With HSE06 ΔSCF on r²SCAN geometries, we obtain for carbon substituting for oxygen (CO) in rutile SnO₂ (#136) (charge +2, atom: Sn with 5 O at 2.00 to 2.08 Å, 2.2 Å from the defect) (remark: such values missed their lab check, which had only other elements) a Sn 3d BE shift vs. pristine crystal of 0.83 eV.